Simulation summary

rearranged form of bare monoclinic HfO2(001), then modified (added HCl: 5.7 per nm²), recoil ejection of HfCl from the surface, kick along the outward normal to the group HfCl as a whole, which has 5 Hf-O and 1 Hf-Cl bonds to the surface and whose Hf lies 2.21 Å below the highest atom, 1.06 nm² cell at 0 K, one trajectory after a recoil of 15.44 eV, the departing fragment being the kicked atoms with any ligands that hung on them, less any that have broken away by r²SCAN molecular dynamics (remark: may be off, as the trajectory didn't conserve energy well) → upward displacement of the departing fragment at t = 162.95 fs 3.50 Å, upward displacement of the departing fragment at t = 220.01 fs 4.00 Å, upward displacement of the departing fragment at t = 279.72 fs 4.51 Å, upward displacement of the departing fragment at t = 339.57 fs 5.01 Å